Within optB88-vdW//r2SCAN+rVV10, the reaction O-[C5H10F3Si]* + Ru(EtCp)2 → O-Ru(EtCp)* + [C5H10F3Si]EtCp (Ru(EtCp)2 = bis(ethylcyclopentadienyl)ruthenium) at a full inhibitor layer of (dimethylamino)dimethyl(3,3,3-trifluoropropyl)silane (bound by SiMe2(C2H4CF3)(NMe2) + H* → SiC5H10F3* + C2H7N; 0.7 per nm²) on methylated amorphous SiO2 (a model of SiOCH), with 2.8 Si-CH3 and 1.4 OH per nm² (1.45 nm² cell) (remark: not checked against measurements; a higher saddle may lie on the way; from a constrained structure, not a true saddle; one patch of a glass that a learned potential made; the slab may have a lower form) is found to have a TS energy relative to separated reactants of 2.52 eV and an Ea from the adsorbed state of 3.53 eV.